- Ba3Ni4Ga2 (C2/m): DFT-r2SCAN electrons per atom (filled shells, Ga 4p) 2.9, band centre from the Fermi level (filled shells, Ga 4p) -2.50 eV
- Pd14GaAl (P4/mmm, no. 123): DFT-r2SCAN electrons per atom (filled shells, Pd 4d) 9.3, band centre from the Fermi level (filled shells, Pd 4d) -2.63 eV, electrons per atom (filled shells, Ga 4s) 1.1, band centre from the Fermi level (filled shells, Ga 4s) -7.00 eV, electrons per atom (filled shells, Ga 4p) 2.0, band centre from the Fermi level (filled shells, Ga 4p) -3.99 eV